Compound  Symmetry  Theory  Theoretical lowest direct band-gap energy E_dir [eV]
PbBi2SnO6  R3  HSEsol  3.368